Calculated properties

With MEAM (force field), we obtain for Fe4Co3Ni (space group Cmmm) a volume of 11.6 A^3/atom.

With PET-OMAD-S (machine-learned potential), we obtain for Na₂SnWO₆ (space group R3̄) ((0001)-plane biaxial strain: -0.75%) a volume of 11.7 A^3/atom.